First-principles data

Crystal & Case & Theory & Remark & Surface-normal component of the infrared intensity per cell [km/mol] \\
\hline
(101)-oriented alpha-cristobalite SiO$_{2}$ with 4.9 Q3 Si-OH surface sites per nm² & band of the O-H stretch of hydrogen-bonded OH2 bonded to Mg (one mode per cell) at the reacting site before the step Mg-O-H* + Hf(NMe2)4 → Mg-O-Hf(NMe2)3* + HNMe2 (earlier: MgCp2 binds at O-H and loses Cp as CpH, then H2O replaces the grafted group's Cp with OH, releasing CpH), cell area 1.6 nm² & r2SCAN+rVV10 & not checked against measurements; other bonds also changed, which the equation doesn't show & 200 \\
β-Si$_{3}$N$_{4}$(0001) covered with NH$_{2}$ (6.0 nm⁻²) and NH (6.0 nm⁻²) & band of the skeletal bend at Ru bonded to six C and N (mixed with the skeletal bend at C bonded to O and Ru; skeletal bend at CH bonded to two C and Ru; one mode per cell) at the reacting site after the step Ru(chd)(CO)3 → Ru(chd)(CO)2* + CO (chd = 1,3-cyclohexadiene), cell area 1.5 nm² & rev-vdW-DF2 & not checked against measurements; the product may have lower forms; less sure, as it couples to atoms that were held & 10 \\